Calculated properties

VFe8Pd3 (Pmmm) was studied in DFT-PBEsol (remark: doubtful), where its near-Fermi-level density of states (DOS, window half-width ≈ 0.4 eV) equals 1.121 states/eV per atom, its DOS spin polarization near E$_{F}$ equals -38.09 % and its largest on-site spin moment equals 2.683 Bohr magnetons.
$\mathrm{Cd_{Cu}}$ in Cu$_{3}$AsS$_{4}$ (P-43m, no. 215) (1 in 12) was studied in DFT-PBEsol, where its near-Fermi-level density of states (DOS, window half-width ≈ 0.4 eV) equals 0.362 states/eV per atom.
Within DFT-HSE06, $\mathrm{Vac_{Pd}}^{0}$ (next to 1 Ge and 11 Pd) in Pd$_{8}$Ge (I4/mmm, no. 139) (27-atom cell) is found to have a near-Fermi-level density of states (DOS, window half-width ≈ 0.4 eV) of 0.743 states/eV per atom.
$\mathrm{Pd_{Pt}}$ in PtZn$_{3}$ (I4/mmm, no. 139) (1 in 9) was studied in DFT-r2SCAN, where its near-Fermi-level density of states (DOS, window half-width ≈ 0.4 eV) equals 0.217 states/eV per atom.
Within DFT-r2SCAN, VPt$_{4}$ (C2/m, no. 12) is found to have a near-Fermi-level density of states (DOS, window half-width ≈ 0.4 eV) of 1.086 states/eV per atom.
$\mathrm{Vac_{Pt}}^{0}$ (next to 4 Mg and 5 Sc) in MgSc$_{3}$Pt$_{2}$ (Pmc2$_{1}$, no. 26) (24-atom cell) was studied in optB88-vdW, where its near-Fermi-level density of states (DOS, window half-width ≈ 0.4 eV) equals 0.928 states/eV per atom.
In$_{3}$Au$_{2}$Sb$_{2}$P$_{3}$ (Cm, no. 8) was studied in WC, where its near-Fermi-level density of states (DOS, window half-width ≈ 0.4 eV) equals 0.480 states/eV per atom.
$\mathrm{Ga_{Al}}$ in LaPtNiAl (R3m, no. 160) (1 in 8) was studied in DFT-HSE06, where its near-Fermi-level density of states (DOS, window half-width ≈ 0.4 eV) equals 0.467 states/eV per atom.
Within DFT-r2SCAN, $\mathrm{Ga_{Al}}^{0}$ in ordered ScGa$_{2.5}$Al$_{0.5}$ (Pbam, no. 55) (32-atom cell) is found to have a near-Fermi-level density of states (DOS, window half-width ≈ 0.4 eV) of 0.348 states/eV per atom.
$\mathrm{Vac_{Al}}^{0}$ (site 2 of 2) in Sc$_{2}$HfNiCu$_{2}$Al$_{3}$ (Cm, no. 8) (27-atom cell) was studied in DFT-r2SCAN, where its near-Fermi-level density of states (DOS, window half-width ≈ 0.4 eV) equals 0.569 states/eV per atom.
$\mathrm{W_{Hf}}$ in HfCoGe$_{2}$ (P4/nmm, no. 129) (1 in 8) was studied in rev-vdW-DF2, where its near-Fermi-level density of states (DOS, window half-width ≈ 0.4 eV) equals 0.552 states/eV per atom.
$\mathrm{Vac_{In}}^{0}$ in Y$_{6}$PdIn$_{2}$ (P-62m, no. 189) (27-atom cell) was studied in DFT-HSE06, where its near-Fermi-level density of states (DOS, window half-width ≈ 0.4 eV) equals 1.041 states/eV per atom.